DFT results

When the neutral Sc vacancy (V_Sc) in Sc₅TiCu₆ (Immm, orthorhombic) (site 4j at 0.5 0 0.16, Sc-rich) is calculated with r²SCAN, the unrelaxed formation energy E_f is 2.55 eV and the total moment difference (final − initial) is 0.0 μB.

When the neutral La vacancy (V_La) in LaCu₄GeP₂ (P4/nmm, tetragonal) (La-rich) is calculated with r²SCAN, the unrelaxed formation energy E_f is 3.85 eV and the total moment difference (final − initial) is 0.0 μB.

We ran r²SCAN on the neutral Sr vacancy (V_Sr) in SrCuAs₂O₇ (P2₁/c, monoclinic) (Sr-rich) and found that its unrelaxed formation energy E_f is 11.88 eV and its total moment difference (final − initial) is 2 μB.

We ran r²SCAN on a neutral Ba vacancy in BaGe2O5 (Cmce) (Ba-rich) and found that its unrelaxed formation energy E_f is 10.85 eV.

When a neutral O vacancy in SrGa4O7 (C2/c) (site 8f at 0.12 0.26 0.65, O-rich) is calculated with r²SCAN, the unrelaxed formation energy E_f is 4.83 eV and the total moment difference (final − initial) is 0.0 μB.

We ran r²SCAN on the neutral O vacancy (V_O) in Ba₄BiInO₈ (Cmmm, orthorhombic) (site 8o at 0.25 0 0.24, O-rich) and found that its unrelaxed formation energy E_f is 3.63 eV and its total moment difference (final − initial) is 0.0 μB.

We ran r²SCAN on the neutral Sr vacancy (V_Sr) in filled skutterudite SrPt₄Ge₁₂ (Sr-rich) and found that its unrelaxed formation energy E_f is 4.25 eV and its total moment difference (final − initial) is 0.0 μB.

When the neutral Co vacancy (V_Co) in Zr₃CoRu₂ (P4/mmm, tetragonal) (Co-rich) is calculated with r²SCAN, the unrelaxed formation energy E_f is 1.53 eV and the total moment difference (final − initial) is -2.2 μB.

We ran r2SCAN+rVV10 on a neutral Y vacancy in rock-salt YBi (Fm-3m) (Y-rich) and found that its unrelaxed formation energy E_f is 4.46 eV.

When the neutral La vacancy (V_La) in La₂RhIn₈ (P4/mmm, tetragonal) (La-rich) is calculated with r²SCAN, the unrelaxed formation energy E_f is 3.56 eV and the total moment difference (final − initial) is 0.0 μB.

When the neutral B vacancy (V_B) in tetragonal Fe₂B (B-rich) is calculated with r²SCAN, the unrelaxed formation energy E_f is 1.78 eV and the total moment difference (final − initial) is 1.4 μB.

We ran r²SCAN on the neutral O vacancy (V_O) in TiGeO₄ (Cmmm, orthorhombic) (site 4h at 0.2 0 0.5, O-rich) and found that its unrelaxed formation energy E_f is 5.91 eV.

When the neutral Fe vacancy (V_Fe) in ZrFe₆Ge₄ (R3̄m, rhombohedral) (Fe-rich) is calculated with r²SCAN, the unrelaxed formation energy E_f is 1.17 eV and the total moment difference (final − initial) is 3 μB.

We ran r²SCAN on the neutral Cu vacancy (V_Cu) in CuGaCl₄ (P4̄2c, tetragonal) (Cu-rich) and found that its unrelaxed formation energy E_f is 0.36 eV.

When the neutral Sc vacancy (V_Sc) in B-type Sc₂O₃ (site 4i at 0.14 0 0.49, Sc-rich) is calculated with r²SCAN, the unrelaxed formation energy E_f is 15.07 eV and the total moment difference (final − initial) is 1 μB.

We ran r²SCAN on the neutral Ba vacancy (V_Ba) in BaNiS₂ (P4/nmm, tetragonal) (Ba-rich) and found that its unrelaxed formation energy E_f is 6.59 eV and its total moment difference (final − initial) is 0.3 μB.

We ran r²SCAN on the neutral Ca vacancy (V_Ca) in Ca₂Al₂O₅ (Ima2, orthorhombic) (Ca-rich) and found that its unrelaxed formation energy E_f is 10.07 eV.

When the neutral Ni vacancy (V_Ni) in Ni₃PtSi₄ (P2₁/m, monoclinic) (site 2e at 0.51 0.25 0.9, Ni-rich) is calculated with r²SCAN, the unrelaxed formation energy E_f is 1.90 eV and the total moment difference (final − initial) is 0.0 μB.

We ran r²SCAN on the neutral P vacancy (V_P) in YP₅ (P2₁/m, monoclinic) (site 4f at 0.29 0.53 0.4, P-rich) and found that its unrelaxed formation energy E_f is 2.31 eV.

When the neutral Ga vacancy (V_Ga) in SrGaAlSe₄ (P4/nbm, tetragonal) (Ga-rich) is calculated with r2SCAN+rVV10, the unrelaxed formation energy E_f is 4.95 eV and the total moment difference (final − initial) is 1 μB.

We ran r²SCAN on the neutral Au vacancy (V_Au) in LaAuGe (P6₃mc, hexagonal) (Au-rich) and found that its unrelaxed formation energy E_f is 1.63 eV.

We ran r²SCAN on the neutral Gd vacancy (V_Gd) in Gd₃CuO₆ (P1̄, triclinic) (site 2i at 0.39 0.47 0.73, Gd-rich) and found that its unrelaxed formation energy E_f is 14.23 eV and its total moment difference (final − initial) is 6 μB.

We ran r2SCAN+rVV10 on the neutral Sr vacancy (V_Sr) in SrAs₃ (C2/m, monoclinic) (Sr-rich) and found that its unrelaxed formation energy E_f is 4.06 eV.

When the neutral In vacancy (V_In) in Pr₂Pd₂In (P4/mbm, tetragonal) (In-rich) is calculated with r²SCAN, the unrelaxed formation energy E_f is 2.26 eV and the change in net magnetisation with 4f moments omitted is 0.0 μB.

We ran r²SCAN on a neutral O vacancy in alpha-quartz-type GaAsO4 (P3121) (site 6c at 0.1 0.7 0.79, O-rich) and found that its unrelaxed formation energy E_f is 3.69 eV and its total moment difference (final − initial) is 0.0 μB.

When the neutral As vacancy (V_As) in chalcopyrite CdSiAs₂ (I4̄2d, tetragonal) (As-rich) is calculated with r²SCAN, the unrelaxed formation energy E_f is 3.20 eV.

When the neutral Mo vacancy (V_Mo) in NbW₅Mo₄ (P4/mmm, tetragonal) (site 2g at 0 0 0.2, Mo-rich) is calculated with r²SCAN (remark: ends as W on Mo's site beside a vacancy of W), the unrelaxed formation energy E_f is 4.18 eV and the total moment difference (final − initial) is 0.0 μB.

When a neutral B vacancy in YB2C (Pbam) (site 4h at 0.15 0.47 0.5, B-rich) is calculated with r²SCAN, the unrelaxed formation energy E_f is 3.10 eV.

When the neutral Sc vacancy (V_Sc) in ScPd₂Ga (Fm3̄m, cubic) (Sc-rich) is calculated with r²SCAN, the unrelaxed formation energy E_f is 3.18 eV and the total moment difference (final − initial) is 0.0 μB.

We ran r2SCAN+rVV10 on a neutral Si vacancy in ZrSiTe (P4/nmm) (Si-rich) and found that its unrelaxed formation energy E_f is 2.53 eV and its total moment difference (final − initial) is 0.0 μB.

When a neutral Ti vacancy in Ti5NbC6 (C2/m) (site 2a at 0 0 0, Ti-rich) is calculated with r²SCAN, the unrelaxed formation energy E_f is 8.87 eV and the total moment difference (final − initial) is 0.0 μB.

When the neutral Se vacancy (V_Se) in Ag₃Ga₂AlSe₆ (I4̄, tetragonal) (site 8g at 0.22 0.25 0.79, Se-rich) is calculated with r²SCAN, the unrelaxed formation energy E_f is 3.63 eV and the total moment difference (final − initial) is 0.0 μB.